Calculated properties

CdHgZnS₃ (P2₁), (100) face, thickness t = 12.0 Å by BEEF-vdW -> ionization potential 6.13 eV
K₂Mg₂Si₂O₇ (P3̄1m), (101̄0) face, thickness t = 8.8 Å by sX-LDA -> ionization potential 5.36 eV
HgP₂ (Pna2₁), (100) face, thickness t = 14.7 Å by PBEsol -> ionization potential 4.83 eV
YLuS₃ (Cmcm), (110) face, thickness t = 7.1 Å by r2SCAN+rVV10 -> ionization potential 5.67 eV
PbAt₂ (P6₃mc), free-standing 2D crystal, 2-layer slab by r2SCAN+rVV10 -> ionization potential 5.99 eV
lithium bromide (LiBr), thin film exposing the (112̄0) face, approximately 8 Å thick, with I on the outermost Br sites by HSE06 -> ionization potential 7.64 eV
CuHg₂InSe₄ (Cm), (010) face, thickness t = 10.5 Å by PBEsol+D3 -> ionization potential 4.77 eV
InAl₂P₃ (Cc), (010) face, thickness t = 5.9 Å by N12 -> ionization potential 5.27 eV
CsRbY₂Se₄ (P6̄m2), (112̄0) face, thickness t = 6.3 Å by HSE06 -> ionization potential 4.44 eV
SrTcO₃ (C2/m), (110) face, thickness t = 10.4 Å by r2SCAN -> ionization potential 3.78 eV
CdZn₂S₃ (R3m), (112̄0) face, thickness t = 7.8 Å by r2SCAN+D4 -> ionization potential 6.37 eV
KPrO₂ (R3̄m), (112̄0) face, thickness t = 3.6 Å by r2SCAN -> ionization potential 1.71 eV